We ran r2SCAN on AlBO3 (aluminium orthoborate) (C2/c) and found that its ΔH_f is -2.91 eV per atom.
When BiScIrO6 (P2) is calculated with r2SCAN+rVV10, the ΔH_f is -1.78 eV per atom.